With RPBE, we obtain for Ca2Ni5Zn5 [P-3m1] a mean density of states in a window of roughly ±0.4 eV centred on EF of 0.676 states/eV per atom. Calculations on Bi replacing Se (site 3 of 4) in TiZrHf2Se8 [P-3m1] (x_Bi = 12.5%) with DFT-LDA yield a mean density of states in a window of roughly ±0.4 eV centred on EF of 0.304 states/eV per atom. With DFT (PBE), we obtain for a neutral Hf vacancy defect (next to 6 N) in TiHf2CN2 [P3m1] (supercell of 24 atoms) a mean density of states in a window of roughly ±0.4 eV centred on EF of 0.193 states/eV per atom. With DFT (PBEsol), we obtain for Ge [Ia-3] a mean density of states in a window of roughly ±0.4 eV centred on EF of 0.205 states/eV per atom. Calculations on Te replacing P (site 3 of 6) in NbTaP2 [Cm] (1-in-18 replacement) with DFT (PBEsol) yield a mean density of states in a window of roughly ±0.4 eV centred on EF of 0.247 states/eV per atom. Calculations on a neutral Mo-on-Se antisite (next to 3 Mo) in NbMoSe4 [P-6m2] (24-atom cell) with rev-vdW-DF2 yield a mean density of states in a window of roughly ±0.4 eV centred on EF of 0.571 states/eV per atom. Calculations on Si replacing Ge in orthorhombic PdGe (x_Si = 25%) with r2SCAN meta-GGA yield a mean density of states in a window of roughly ±0.4 eV centred on EF of 0.276 states/eV per atom. Calculations on O replacing N (site 1 of 5) in AlGa5N5P [P3m1] (x_O = 20%) with r2SCAN meta-GGA yield a mean density of states in a window of roughly ±0.4 eV centred on EF of 0.120 states/eV per atom. With r2SCAN meta-GGA, we obtain for Sc substituting for Ca in CaHgGeSb2 [P-6m2] (25% Sc) a mean density of states in a window of roughly ±0.4 eV centred on EF of 0.387 states/eV per atom. Calculations on Sc replacing Ta in TaTiC [Imma] (x_Sc = 25%) with r2SCAN meta-GGA yield a mean density of states in a window of roughly ±0.4 eV centred on EF of 0.528 states/eV per atom. Calculations on O replacing N (next to 6 Hf) in InHf3N4 [Pm-3m] (1-in-16 replacement) with r2SCAN meta-GGA yield a mean density of states in a window of roughly ±0.4 eV centred on EF of 0.238 states/eV per atom. With r2SCAN meta-GGA, we obtain for a neutral Cu antisite on the Ru site in Al4CuRu [R-3m] (supercell of 24 atoms) a mean density of states in a window of roughly ±0.4 eV centred on EF of 0.373 states/eV per atom. With DFT (PBE), we obtain for Co substituting for Pd in PdSe2 [Pa-3] (25% Co) a mean density of states in a window of roughly ±0.4 eV centred on EF of 0.620 states/eV per atom. Calculations on MoTaS2Se2 [P-6m2] with PBE+D3(BJ) yield a mean density of states in a window of roughly ±0.4 eV centred on EF of 0.367 states/eV per atom. With r2SCAN meta-GGA, we obtain for hcp Cd [P63/mmc] (biaxially strained by +2% in the (0001) plane) a mean density of states in a window of roughly ±0.4 eV centred on EF of 0.294 states/eV per atom. Calculations on a neutral B vacancy in ScBC [P63/mmc] (24-atom cell) with DFT (PBEsol) yield a mean density of states in a window of roughly ±0.4 eV centred on EF of 0.219 states/eV per atom. With DFT (PBE), we obtain for Zn on a lattice site in hcp Cu (6.25% Zn-doped, under -1.2% (0001) epitaxial strain) a mean density of states in a window of roughly ±0.4 eV centred on EF of 0.301 states/eV per atom. Calculations on TiMoSi [Ima2] with r²SCAN+rVV10 yield a mean density of states in a window of roughly ±0.4 eV centred on EF of 0.692 states/eV per atom. Calculations on a neutral N vacancy defect (4-fold site) in Mo4YN5 [P4/mmm] (supercell of 30 atoms) with DFT (PBEsol) yield a mean density of states in a window of roughly ±0.4 eV centred on EF of 0.632 states/eV per atom. Calculations on Mo replacing W in W2B [I4/mcm] (doped at 1 in 16, biaxially strained by -2% in the (001) plane) with rSCAN yield a mean density of states in a window of roughly ±0.4 eV centred on EF of 0.516 states/eV per atom. With r²SCAN+D3(BJ), we obtain for MoTiS4 [Cm] a mean density of states in a window of roughly ±0.4 eV centred on EF of 0.276 states/eV per atom. Calculations on TaFeLaKO6 [P4mm] with WC (remark: not the ground state) yield a mean density of states in a window of roughly ±0.4 eV centred on EF of 0.274 states/eV per atom, a spin polarisation near the Fermi level of -41.08 % and a largest single-site spin moment (m_max) of 3.216 μ_B. Calculations on Zr replacing Hf in Fe2Hf [Fd-3m] (x_Zr = 12.5%) with DFT-LDA yield a mean density of states in a window of roughly ±0.4 eV centred on EF of 1.246 states/eV per atom, a spin polarisation near the Fermi level of -13.39 %, a net spin magnetisation per cell of 14.63 μ_B and a largest single-site spin moment (m_max) of 1.051 μ_B. Calculations on AlIn4N2Sb3 [Cm] with DFT (PBE) yield a mean density of states in a window of roughly ±0.4 eV centred on EF of 0.254 states/eV per atom.